Calculated properties

r2SCAN+SOC run on intermetallic Cu2Zn3 [R-3m], keeping the Pd2Zn3 lattice finished: density of states within about 0.2 eV of the Fermi level = 0.226 states/eV per atom